Calculated properties

Calculations on a surface Ni atom (bonded to 6 Al and 4 Ni, and to C of the adsorbate; level with the adsorbate-free surface's top heavy atom) beside reacted CO2 (split into O (on Al and Ni) and CO (on Ni)) on pristine NiAl(110) (adsorption density 1.08 nm⁻²) with r2SCAN+rVV10 (remark: other products may be lower) yield a shortest bond length Ni-Al of 2.41 Å, a longest bond length Ni-Al of 2.65 Å, a shortest bond length Ni-Ni of 2.73 Å, a longest bond length Ni-Ni of 3.04 Å and a bond length Ni-C (to the adsorbate) of 1.76 Å.